Compound	Symmetry	Functional	Result
Sr₃Al₃Si₂SbO₁₄	P321, no. 150	HSE06	volume 12.8 Å³/atom
Hg₃ZnS₂Se₂	Cmm2, no. 35	mBEEF	energy of formation -0.32 eV/atom